Calculations on Ag2In2Te3Se (Pc) with HSE06 yield an energy relative to the composition-weighted average of AgInSe2 and AgInTe2 in their Pna21 forms of 4.247 meV atom⁻¹.
Calculations on triclinic Ag4In4Te3Se5 (P1, #1) with HSE06 yield an energy relative to the composition-weighted average of AgInSe2 and AgInTe2 in their Pna21 forms of 10.13 meV atom⁻¹.